Calculated properties

Calculations on Th5Be4Ga2Ge2Si3 (#63) with r²SCAN yield a net spin moment of 0.00 μ_B/atom.
Calculations on the potassium lead copper iodide K5Pb3CuI12 (#6) with HSEsol yield a theoretical E_gap of 3.58 eV.
With r²SCAN, we obtain for intermetallic BaNiCu4 (#187) a V/N of 16.1 Å³ per atom.
With r2SCAN+rVV10, we obtain for the (110) MgZn2TeSe2 surface (#36) a surface energy γ of 0.47 J/m^2.
With r²SCAN, we obtain for the calcium zinc tungsten oxide Ca3Zn3W2O12 (#230) a D_calc of 5.92 g/cm3, a ΔE vs. competing phases of 11 meV per atom and a crystal binding energy relative to isolated atoms of 5.57 eV per atom.
Calculations on intermetallic Zr5In7Ga5Sn3 (#22) with LDA yield a shear modulus of 68 GPa and an E-modulus of 168 GPa.
Calculations on Ba2NbAs3 (Pnma) with r2SCAN+rVV10 yield a V/N of 31.5 Å³ per atom.
Calculations on the beryllium aluminum fluoride BeAlF5 (#85) with r²SCAN yield a formation enthalpy of -3.69 eV per atom.